With PBEsol on HSE06 geometries, we obtain for substitutional Co on the Al site (CoAl) in alpha-Al<sub>2</sub>O<sub>3</sub> in No. 167 (charge -1, spin 3/2, about C3 symmetry, nucleus: Al with 6 O at 1.83 to 2.02 Å, 2.78 Å from the atom with the most spin, mean of 3 alike) (remark: the isotropic part lacks core polarization) an isotropic component of the aluminum-27 hyperfine interaction of -0.19 MHz and a ²⁷Al dipolar hyperfine coupling b (A<sub>∥</sub> = a<sub>iso</sub> + 2b) of 0.83 MHz.

Calculations on the reaction CH3CH2I* → CH3CHI* + H* on Ru(0001) precovered with 1.9 (EtCp) per nm² (1.59 nm² cell) with r2SCAN+rVV10//rev-vdW-DF2 (remark: not checked against measurements) yield a Δ<sub>r</sub>E for separately adsorbed species of 1.47 eV.